First-principles data

r2SCAN meta-GGA predicts that HgCu3Na7P4 in P1, No. 1 has a net magnetic moment μ of 0.0 μ_B/atom. HSE06 hybrid DFT gives MoZn14Mg6Te3O32 in C2, No. 5 a net magnetic moment μ of 0.0 μ_B/atom. r2SCAN meta-GGA predicts that BaCu in P63/mmc has a net magnetic moment μ of 0.0 μ_B/atom. r2SCAN+rVV10 predicts that Sc3RhS6 in Fdd2 has a net magnetic moment μ of 0.0 μ_B/atom. r2SCAN meta-GGA predicts that Tl2Zr in P4/mmm, No. 123 has a net magnetic moment μ of 0.0 μ_B/atom. HSEsol predicts that Ge5SeS4 in C2/m, No. 12 has a net magnetic moment μ of 0.0 μ_B/atom. r2SCAN meta-GGA predicts that Cu3O4 in P-1, No. 2 (remark: the magnetic order is undecided) has a net magnetic moment μ of 0.1 μ_B/atom. HSE06 hybrid DFT predicts that Al2Mg3N4 in P6_3/mmc, No. 194 has a net magnetic moment μ of 0.0 μ_B/atom.